Calculated properties

BLYP run on monoclinic ZnCd3Mg2S6 (#10) finished: theoretical minimum direct band gap = 0.910 eV